AuBe₂ in Fd-3m by DFT-r2SCAN → average volume per atom 10.9 Å³ per atom
CaNi₂Al in Pmma by DFT-r2SCAN → average volume per atom 16.8 Å³ per atom
Ag₆ZnSn in Pmm2 by DFT-r2SCAN → average volume per atom 17.6 Å³ per atom
Sc₄CoRu₃ in I4/mmm by DFT-r2SCAN → average volume per atom 16.2 Å³ per atom